Formula & Symmetry & Functional & Field gradient Vzz (Ga) [×10²¹ V/m²] & Field gradient's asymmetry (Ga) & Quadrupole coupling size (Ga) [MHz] & Highest NQR line (Ga) [MHz] \\
\hline
BaCaCuGa & R3m & r2SCAN+rVV10 & 6.19 & 0.00 & 25.6 & 12.8 \\